Simulation summary

| crystal | space group | case | method | r2SCAN Tc for p-type doping of 0.05 holes per atom [K] | Tc (anisotropic, r2SCAN, 0.05 holes/atom) [K] | λ (r2SCAN, 0.05 holes/atom) | ω_log (r2SCAN, 0.05 holes/atom) [meV] |
|---|---|---|---|---|---|---|---|
| LaAsP | P2_1/c, no. 14 | carriers: holes, per-atom: 0.05 | r2SCAN meta-GGA | 4.1 | 4.2 | 0.60 | 16.8 |
| CdZnTe2 | P-4m2 | carriers: holes, per-atom: 0.05 | r2SCAN meta-GGA | 0.0 | 0.0 | 0.171 | 7.5 |
| Bi4Te5Se | R-3m | carriers: holes, per-atom: 0.05 | r2SCAN meta-GGA | 0.0 | 0.0 | 0.262 | 6.7 |
| ordered Mg0.2Hg0.8Te | I-4, no. 82 | carriers: holes, per-atom: 0.05 | r2SCAN meta-GGA | 0.0 | 0.0 | 0.182 | 5.2 |